When a rutile TiO2 supercell (8 formula units) with 1 Ga and 1 P substituting for Ti atoms (stress-free P1 phase, most stable arrangement tested, ideal rutile frame with a ≤ b, single-domain state at fixed strain and 0 K) is calculated with DFT (LDA) (remark: the same calculation in r2SCAN+rVV10 missed its lab check; functionals give different space groups; the cell is polar, so this may be a frozen ferroelectric's response; undoped rutile TiO2 comes out much too soft), the smallest eigenvalue of the static dielectric tensor is 60.7, the intermediate principal value of the static permittivity tensor is 68.4 and the static dielectric constant ε_s (largest principal component) is 102. We ran a collision-limit estimate on PBE0-D3(BJ) on the gas-phase reaction [WOCl4]2 → 2 WOCl4 (remark: not checked against measurements; at the collision or kT/h limit) and found that its log10 of the upper-bound first-order rate constant (s⁻¹) in the high-pressure limit at 200 °C is 13.0. We ran r2SCAN+rVV10 on BF3 on AlN(0001) with 75% of top Al sites capped by NH2 and 25% by NH3 (molecular adsorption, coverage 1.00 nm⁻²) (remark: the slab has an unscreened polarization field) and found that its substrate deformation energy E_def,sub is 0.82 eV, its adsorbate distortion energy is 1.74 eV, its E_int between the deformed adsorbate and surface is -3.76 eV, its adsorption energy contribution from nonlocal vdW correlation is -0.21 eV, its ΔZPVE upon adsorption is 0.03 eV and its highest normal-mode wavenumber of the adsorbate in the harmonic approximation is 1123 cm⁻¹. We ran DFT (r2SCAN) on Ru migration by the vacancy mechanism in NbN (P-6m2) (on Nb's site, paired with a vacancy of Nb) and found that its Q_B(Ru, TS) from Bader charge analysis is 0.43 e, its Ru magnetic moment at the saddle point is 0.0 μB, its V_rel (saddle point) is -2.3 Å3, its minimum Ru-N distance at the transition state is 2.16 Å and its minimum Ru-Nb distance at the transition state is 2.66 Å.